{"formula": "Ti2TaWN4", "sg": "I4/mmm", "xc": "GGA-PBEsol", "lowest optical phonon frequency at Γ (imaginary shown as negative) [cm-1]": -187.1}
{"formula": "AuY₂LiO₂Te₂", "sg": "P4̄m2, #115", "case": "under uniaxial strain of +2.4% in the [100] direction, other dimensions fixed", "xc": "GW (G₀W₀@HSE06)", "computed electronic band gap [eV]": 1.6}